single Br atom adsorbed on an a-HfO$_{2}$ slab bearing 6.7 OH per square nanometre, coverage 0.84 per nm² / r²SCAN+rVV10 (remark: the gap nearly closes, so it's sensitive to the cell and method; one small patch, and a learned potential made the glass) / shortest bond from adsorbate Br to surface Hf 2.76 Å